First-principles data

* fragmentation of adsorbed CH2CH(CH2)NC(CH3)NC(CH2)CH2 into CH3CNCH(CH2)CH2 and CH2C(CH2)N adspecies on Al-terminated NiAl(100): rev-vdW-DF2 N-C distance in the transition state (breaking bond) 1.81 Å, magnitude of the transition state's imaginary frequency (rigid slab) 307 cm-1, net Bader charge on the adsorbate in the transition state -4.56 e, zero-point correction to the forward barrier -0.09 eV